First-principles data

formula; case; functional; remark; result
wurtzite GaN; Ga-site Na, charge -1, spin 1/2, about Cs symmetry, nucleus: N with 3 Ga at 1.94 to 1.95 Å and 1 Na at 2.26 Å, with the most spin; PBEsol on HSE06 geometries; -; "isotropic hyperfine parameter A_iso of ¹⁴N 14.0 MHz; b(¹⁴N) in A∥ = a + 2b 23.0 MHz; CQ(¹⁴N) 1.38 MHz; local spin population from Voronoi analysis 0.496 electrons"
I in place of one Si atom 0.3 Å below the Ni/Si-terminated NiSi(111) surface; axes b < a < c, I relaxes off the site; RPBE on rescaled rev-vdW-DF2 geometries; the same calculation in rev-vdW-DF2 missed its lab check on pure metals; "substitutional formation energy E_f (μ_I from gaseous HI minus 1/2 H2, μ_Si from bulk solid Si) -0.16 eV; ΔE_seg (this site minus the equivalent site at 4.9 Å depth) -4.05 eV"